Task: estimate the LAK on r²SCAN geometries result for an O atom (bonded to 2 Ga and 1 Zn; 2.88 Å from the defect) at interstitial H (charge -1; as H on metal; nearest metals In at 1.8 Å, Zn at 1.9 Å, Ga at 2.3 Å, In at 2.6 Å and In at 3.5 Å) in amorphous InGaZnO_x (In/Ga/Zn molar ratio 2/3/1) (remark: such values missed their lab check; a learned potential made the glass; usually not the lowest form at this charge; includes a lasting rearrangement of the glass).
Answer: C_Q(¹⁷O) 5.26 MHz

Q: What does harmonic transition-state theory on rev-vdW-DF2 give for dissociation of adsorbed cyclo[CCHCH2CH2CHCHCH2CH] into cyclo[CCH2CH2CHCCHCH2CH]* and H* on Pt(111) (remark: this method missed its lab check on barriers)?
A: The log10 of the forward rate constant in s⁻¹ at 200 °C is 9.1, the log10 of the forward rate constant in s⁻¹ at 300 °C is 9.7, the log10 of the forward rate constant in s⁻¹ at 400 °C is 10.2 and the log10 of the reverse rate constant in s⁻¹ at 300 °C, per site at unit coverages is 5.9.

Q: What does HSE06//r²SCAN+rVV10 give for initially bare rutile GeO2(110), after adsorbing 5.6 HF per nm² (1.07 nm² cell) (remark: sensitive to the slab's thickness)?
A: The E_HOMO of the slab's top half (vs. vacuum level) is -9.29 eV and the conduction band minimum of the slab's upper half relative to vacuum is -4.52 eV.

Task: estimate the HSE06 ΔSCF on r²SCAN+rVV10 geometries result for an F atom (in C5H2F6O2; bonded to C; F-C 1.34 Å; one of 3 alike) of reacted hexafluoroacetylacetone (enol) (inserted into a surface Si-Si bond) on Si(100)-(2×1), with one F on each dimer atom (coverage 0.85 per nm²) (remark: not checked against measurements; other products may be lower).
Answer: core-level F 1s binding-energy shift (relative to F bonded to C in gaseous Hhfac, F-C 1.35 Å) -1.35 eV

Task: estimate the DFT-PBEsol result for the band of the scissor of SiH2 bonded to N and O (one mode per cell) at the reacting site before the step O-H* + O-SiH2(NHtBu)* → (O)2SiH2* + tBuNH2 (earlier: SiH2(NHtBu)2 binds at O-H and loses NHtBu as tBuNH2) on amorphous InGaZnO4 with 6.9 OH per nm² (1.2 nm² cell) (remark: not checked against measurements; one small patch, and a learned potential made the glass).
Answer: integrated IR absorption intensity per cell, polarised along the surface normal 0.8 km/mol

Q: What does r²SCAN + one-dimensional multiphonon theory with HSE06 coupling give for Ag on In's site in zinc-blende InP [F-43m] (net spin 2 μB at charge 0 and 1 μB at charge -1) (remark: from an extrapolated curve; other routes probably dominate; such values missed their lab check badly, and real capture can be far faster)?
A: The hole-capture cross section of the -1 charge state at 300 K, direct multiphonon process is 1.1e-14 cm².

Task: estimate the DFT-r2SCAN result for In on Zn's site next to interstitial H in wurtzite ZnO [P63mc] (net spin 1 μB at charge +1 and 0 μB at charge 0, in a metastable form at charge +1) (remark: one charge is never the lowest (negative U); the pair isn't bound at some charges).
Answer: mass-weighted structural difference ΔQ = (Σ mi ΔR_i²)^½ between charge states +1 and 0 2.21 amu^½ Å and largest shift in atomic position between the relaxed +1 and 0 charge states 0.17 angstrom

Task: estimate the RPBE//r²SCAN+rVV10 result for the reaction N-TaCl4* + H → N-TaCl3* + HCl (ligand's removal by a hydrogen atom; following N-H* + TaCl5 → N-TaCl4* + HCl; the grafted Ta is bonded to one N of the surface) on TaN(0001) (θ phase), NH-terminated with every next-layer N site filled by NH (surface cell area 0.89 nm²) (remark: not checked against measurements; a structure isn't fully relaxed; its electronic state is in doubt).
Answer: overall reaction barrier, maximum energy rise from any state to a subsequent state, including product desorption 0.16 eV